DFT results

Task: estimate the HSE06 result for Be15Se17 (space group No. 35).
Answer: calculated bandgap energy 0.94 eV

Q: What does RPBE give for PrNiSb2(101) surface (space group No. 129)?
A: The RPBE adsorption energy of O is -0.79 eV.

Q: What does r2SCAN give for CoZr7Br6 (space group No. 148)?
A: The calculated minimum direct energy gap is 0.18 eV.

In the lab, BaSi2 (P-3m1) shows a density of 4.26 g/cm³ (high-pressure form, EuGe2 type).
Task: estimate the r2SCAN result for trigonal BaSi2 (space group P-3m1).
Answer: D_calc 4.20 g cm⁻³, E_hull (compound itself excluded from the hull) 31 meV atom⁻¹, cohesive energy 4.22 eV atom⁻¹ and N(EF) 0.28 per eV per atom

Task: estimate the r²SCAN+rVV10 result for RhSbS (space group Pca21).
Answer: G 83 GPa and elastic modulus (E) 208 GPa

Task: estimate the r²SCAN+rVV10 result for CsScWO3F4 (space group P1).
Answer: G 24 GPa and elastic modulus (E) 59 GPa

Task: estimate the r2SCAN result for AlZr3GeSiSe3 (space group No. 31).
Answer: mean atomic volume 19.1 Å3/atom

Q: What does r2SCAN give for the (001) surface of RhNb2O6 (space group P42/mnm)?
A: The WF is 5.47 eV.